With r2SCAN ΔSCF, we obtain for C on the S site next to Cl on the S site in 2H-MoS2 (2H polytype, at the measured lattice, charge -1, atom: Mo with 1 C at 1.99 Å, 4 S at 2.40 to 2.42 Å and 1 Cl at 2.56 Å, 2.0 Å from the defect) (remark: such values missed their lab check, which had only other elements) a core-level Mo 3d binding-energy shift (relative to the perfect crystal) of -0.49 eV, an initial-state part of the Mo 3d shift (relative to the perfect crystal) of -0.47 eV and a final-state (screening) part of the Mo 3d shift (relative to the perfect crystal) of -0.02 eV.